DFT results

compound & symmetry & system & theory & remark & result \\
\hline
Ni2CrO2(BO3) & Pbam & (201) surface & r2SCAN+U & may be polar & E$_{surf}$ 1.5 J m-2 \\
eta-carbide Nb$_{3}$Cr$_{3}$C & - & - & PBEsol & - & V/N 13 Å³/atom \\
CaPtCu & Imma & - & r2SCAN+rVV10 & - & E$_{f}$ -0.7 eV/atom \\
NaZnAs(001) surface & P4/nmm & - & r2SCAN & on (001), next to As & r2SCAN E$_{act}$ for surface dissociation of H$_{2}$ (gas-phase initial state) 3.002 eV; E$_{FS}$(H$_{2}$ dissociation, adjacent fragments, r²SCAN) 1.78 eV; r2SCAN TS energy for H$_{2}$ dissociation relative to the gas-phase molecule and clean surface 3.00 eV \\
NiCu5 & Cmmm & - & r2SCAN & - & E$_{f}$ 0.0 eV/atom \\
Zr$_{8}$Al$_{32}$C$_{32}$O & P3m1 & no spin & r2SCAN & - & V/N 12 Å³/atom \\
YPd$_{2}$Si$_{2}$ & I4/mmm & temperature: 1200 & PET-MAD & - & thermal expansion anisotropy (α$_{max}$ − α$_{min}$ along the cell axes) from 300 K to 1200 K in MD with a universal potential 23.8 ppm/K \\
CO$_{2}$ (carbon dioxide) & R-3c & (11-23) surface & r2SCAN+rVV10 & - & E$_{surf}$ 0.1 J m-2 \\